Simulation summary

polar orthorhombic (Pca21) ZrO2 with Er on 6.25% of the cation sites and compensating vacancies on 1.56% of the O sites (clamped to the polar phase's (111) plane at 0% biaxial strain, in its own lowest orientation, one quasi-random Zr30Er2O63 cell) was studied in r2SCAN (remark: not checked against measurements), where its shortest lattice parameter of the pseudocubic cell equals 5.087 Å, its intermediate axis length of the pseudocubic unit cell equals 5.130 Å and its length of the longest pseudocubic cell edge equals 5.290 Å.
antipolar o-Hf0.5Zr0.5O2 (Pbca) with uncompensated V_O on 1.56% of O sites (0% biaxial strain relative to the polar phase's (111) plane, lowest-energy orientation for this phase, one Hf16Zr16O63 SQS cell) was studied in r2SCAN (remark: not checked against measurements), where its shortest lattice parameter of the pseudocubic cell equals 5.036 Å, its intermediate axis length of the pseudocubic unit cell equals 5.073 Å and its length of the longest pseudocubic cell edge equals 5.254 Å.
the antipolar Pbca phase of HfO2 with Sr and Ta substituted on 3.12% and 6.25% of the cation sites, respectively (cell and ions relaxed to zero stress, single Hf29Ta2SrO64 SQS cell) was studied in PBEsol (remark: not checked against measurements), where its shortest lattice parameter of the pseudocubic cell equals 5.000 Å, its intermediate axis length of the pseudocubic unit cell equals 5.057 Å and its length of the longest pseudocubic cell edge equals 5.224 Å.
antipolar orthorhombic (Pbca) ZrO2 with Y on 6.25% of the cation sites and Mo on 3.12% of the cation sites (stress-free, one quasi-random Zr29Y2MoO64 cell) was studied in r2SCAN (remark: not checked against measurements), where its shortest lattice parameter of the pseudocubic cell equals 5.058 Å, its intermediate axis length of the pseudocubic unit cell equals 5.110 Å and its length of the longest pseudocubic cell edge equals 5.276 Å.
Within r2SCAN, Pr-doped monoclinic ZrO2 (P21/c) with Pr on 18.8% of cation sites and charge-compensating vacancies on 4.69% of O sites (cell and ions relaxed to zero stress, single Zr26Pr6O61 SQS cell) (remark: not checked against measurements) is found to have a shortest lattice parameter of the pseudocubic cell of 5.245 Å, an intermediate axis length of the pseudocubic unit cell of 5.293 Å and a length of the longest pseudocubic cell edge of 5.380 Å.
Within r2SCAN, antipolar orthorhombic (Pbca) Hf0.5Zr0.5O2 with Mg on 3.12% of the cation sites and compensating vacancies on 1.56% of the O sites (clamped to the polar phase's (001) plane at +3% biaxial strain, in its own lowest orientation, one quasi-random Zr16Hf15MgO63 cell) (remark: not checked against measurements) is found to have a shortest lattice parameter of the pseudocubic cell of 4.913 Å, an intermediate axis length of the pseudocubic unit cell of 5.201 Å and a length of the longest pseudocubic cell edge of 5.416 Å.
Within PBEsol, lanthanum-doped Hf0.5Zr0.5O2 in the polar Pca2_1 phase, La on 12.5% of cation sites with compensating V_O on 3.12% of O sites (0% biaxial strain relative to the polar phase's (001) plane, lowest-energy orientation for this phase, one Hf14Zr14La4O62 SQS cell) (remark: not checked against measurements) is found to have a shortest lattice parameter of the pseudocubic cell of 5.106 Å, an intermediate axis length of the pseudocubic unit cell of 5.151 Å and a length of the longest pseudocubic cell edge of 5.279 Å.
polar orthorhombic (Pca21) HfO2 with Y on 6.25% of the cation sites and compensating vacancies on 1.56% of the O sites (clamped to the polar phase's (001) plane at +1% biaxial strain, in its own lowest orientation, one quasi-random Hf30Y2O63 cell) was studied in r2SCAN (remark: not checked against measurements), where its shortest lattice parameter of the pseudocubic cell equals 5.026 Å, its intermediate axis length of the pseudocubic unit cell equals 5.096 Å and its length of the longest pseudocubic cell edge equals 5.313 Å.
Ca/W co-doped tetragonal ZrO2 (P42/nmc) with 3.12% Ca and 3.12% W on the cation sites (cell and ions relaxed to zero stress, single Zr30CaWO64 SQS cell) was studied in HSE06 (remark: not checked against measurements), where its shortest lattice parameter of the pseudocubic cell equals 5.086 Å, its intermediate axis length of the pseudocubic unit cell equals 5.089 Å and its length of the longest pseudocubic cell edge equals 5.233 Å.
Within PBEsol, antipolar orthorhombic Pbca HfO2 with a scandium cation fraction of 12.5% and a compensating oxygen-vacancy concentration of 3.12% of O sites (0% biaxial strain relative to the polar phase's (111) plane, lowest-energy orientation for this phase, one Hf28Sc4O62 SQS cell) (remark: not checked against measurements) is found to have a shortest lattice parameter of the pseudocubic cell of 5.022 Å, an intermediate axis length of the pseudocubic unit cell of 5.051 Å and a length of the longest pseudocubic cell edge of 5.202 Å.
magnesium-doped HfO2 in the polar Pca2_1 phase, Mg on 6.25% of cation sites with compensating V_O on 3.12% of O sites (-2% biaxial strain relative to the polar phase's (001) plane, lowest-energy orientation for this phase, one Hf30Mg2O62 SQS cell) was studied in PBEsol (remark: not checked against measurements), where its shortest lattice parameter of the pseudocubic cell equals 4.923 Å, its intermediate axis length of the pseudocubic unit cell equals 5.099 Å and its length of the longest pseudocubic cell edge equals 5.234 Å.
non-polar orthorhombic (Pbcn) Hf0.5Zr0.5O2 with Sc on 6.25% of the cation sites and W on 3.12% of the cation sites (stress-free, one quasi-random Zr15Hf14Sc2WO64 cell) was studied in r2SCAN (remark: not checked against measurements), where its shortest lattice parameter of the pseudocubic cell equals 4.933 Å, its intermediate axis length of the pseudocubic unit cell equals 5.223 Å and its length of the longest pseudocubic cell edge equals 5.730 Å.
Zn-W co-doped m-ZrO2 (P21/c), 6.25 cat% Zn and 6.25 cat% W (cell and ions relaxed to zero stress, single Zr28Zn2W2O64 SQS cell) was studied in r2SCAN+rVV10 (remark: not checked against measurements), where its shortest lattice parameter of the pseudocubic cell equals 5.109 Å, its intermediate axis length of the pseudocubic unit cell equals 5.209 Å and its length of the longest pseudocubic cell edge equals 5.271 Å.
Within PBEsol, Ba/W co-doped orthorhombic Pbcn Hf0.5Zr0.5O2 with 3.12% Ba and 3.12% W on the cation sites (cell and ions relaxed to zero stress, single Hf15Zr15BaWO64 SQS cell) (remark: not checked against measurements) is found to have a shortest lattice parameter of the pseudocubic cell of 4.985 Å, an intermediate axis length of the pseudocubic unit cell of 5.187 Å and a length of the longest pseudocubic cell edge of 5.649 Å.
Within r2SCAN, the noncentrosymmetric orthorhombic Pca2₁ polymorph of Hf0.5Zr0.5O2 (+2% biaxial strain relative to the polar phase's (101) plane, lowest-energy orientation for this phase, one Hf16Zr16O64 SQS cell) (remark: not checked against measurements) is found to have a shortest lattice parameter of the pseudocubic cell of 5.084 Å, an intermediate axis length of the pseudocubic unit cell of 5.152 Å and a length of the longest pseudocubic cell edge of 5.278 Å.
Sr-Nb co-doped m-Hf0.5Zr0.5O2 (P21/c), 6.25 cat% Sr and 12.5 cat% Nb (cell and ions relaxed to zero stress, single Hf13Zr13Nb4Sr2O64 SQS cell) was studied in r2SCAN+rVV10 (remark: not checked against measurements), where its shortest lattice parameter of the pseudocubic cell equals 5.126 Å, its intermediate axis length of the pseudocubic unit cell equals 5.221 Å and its length of the longest pseudocubic cell edge equals 5.275 Å.
Within r2SCAN+rVV10, polar orthorhombic (Pca21) HfO2 with Y on 6.25% of the cation sites and Nb on 6.25% of the cation sites (0% biaxial strain relative to the polar phase's (001) plane, lowest-energy orientation for this phase, one Hf28Y2Nb2O64 SQS cell) (remark: not checked against measurements) is found to have a shortest lattice parameter of the pseudocubic cell of 5.030 Å, an intermediate axis length of the pseudocubic unit cell of 5.056 Å and a length of the longest pseudocubic cell edge of 5.240 Å.
Si-Ce co-doped m-Hf0.5Zr0.5O2 (P21/c), 3.12 cat% Si and 3.12 cat% Ce (cell and ions relaxed to zero stress, single Hf15Zr15SiCeO64 SQS cell) was studied in PBEsol (remark: not checked against measurements), where its shortest lattice parameter of the pseudocubic cell equals 5.139 Å, its intermediate axis length of the pseudocubic unit cell equals 5.171 Å and its length of the longest pseudocubic cell edge equals 5.326 Å.
Ce-substituted Pbca ZrO2 (antipolar orthorhombic), Ce/(all cations) = 12.5% (0% biaxial strain relative to the polar phase's (001) plane, lowest-energy orientation for this phase, one Zr28Ce4O64 SQS cell) was studied in r2SCAN+rVV10 (remark: not checked against measurements), where its shortest lattice parameter of the pseudocubic cell equals 5.093 Å, its intermediate axis length of the pseudocubic unit cell equals 5.112 Å and its length of the longest pseudocubic cell edge equals 5.307 Å.
Within LDA, monoclinic (P21/c) ZrO2 with Y on 6.25% of the cation sites and W on 3.12% of the cation sites (stress-free, one quasi-random Zr29Y2WO64 cell) (remark: not checked against measurements) is found to have a shortest lattice parameter of the pseudocubic cell of 5.095 Å, an intermediate axis length of the pseudocubic unit cell of 5.191 Å and a length of the longest pseudocubic cell edge of 5.244 Å.
the polar Pca2₁ phase of HfO2 with 12.5 cat.% Ti (+2% biaxial strain relative to the polar phase's (001) plane, lowest-energy orientation for this phase, one Hf28Ti4O64 SQS cell) was studied in r2SCAN (remark: not checked against measurements), where its shortest lattice parameter of the pseudocubic cell equals 4.962 Å, its intermediate axis length of the pseudocubic unit cell equals 5.090 Å and its length of the longest pseudocubic cell edge equals 5.343 Å.
Within LDA, antipolar orthorhombic (Pbca) ZrO2 with Sc on 9.38% of the cation sites and V on 9.38% of the cation sites (stress-free, one quasi-random Zr26Sc3V3O64 cell) (remark: not checked against measurements) is found to have a shortest lattice parameter of the pseudocubic cell of 4.939 Å, an intermediate axis length of the pseudocubic unit cell of 4.996 Å and a length of the longest pseudocubic cell edge of 5.169 Å.
Within PBEsol, Y-W co-doped m-HfO2 (P21/c), 6.25 cat% Y and 3.12 cat% W (cell and ions relaxed to zero stress, single Hf29Y2WO64 SQS cell) (remark: not checked against measurements) is found to have a shortest lattice parameter of the pseudocubic cell of 5.110 Å, an intermediate axis length of the pseudocubic unit cell of 5.188 Å and a length of the longest pseudocubic cell edge of 5.281 Å.
Within PBEsol, P21/c HfO2 co-doped with 12.5% Gd on the cation sublattice and 6.25% F on the anion sublattice (cell and ions relaxed to zero stress, single Hf28Gd4O60F4 SQS cell) (remark: not checked against measurements) is found to have a shortest lattice parameter of the pseudocubic cell of 5.171 Å, an intermediate axis length of the pseudocubic unit cell of 5.208 Å and a length of the longest pseudocubic cell edge of 5.325 Å.